DFT results

- CsCl-type CoHf, (110) slab, 13.4 Å thick: GGA-PBE calculated band gap 0.0 eV
- Mg2BaP2 [P-3m1]: r²SCAN calculated band gap 1.5 eV
- TlScF4 [P4/mmm]: B3LYP calculated band gap 6.2 eV
- TiMgSnTe4 [R3m]: DFT-LDA calculated band gap 0.0 eV
- VAlSe4 [C2]: PBE0 calculated band gap 1.8 eV
- ordered Sn0.25Ge0.25Si0.5O2 [Immm]: PBE0@PBE calculated band gap 5.1 eV
- zirconium germanate [I41/a], (001) slab, 5.3 Å thick: GGA-PBE calculated band gap 3.6 eV
- CoCrS2Br2 [Pmm2]: rev-vdW-DF2 calculated band gap 0.0 eV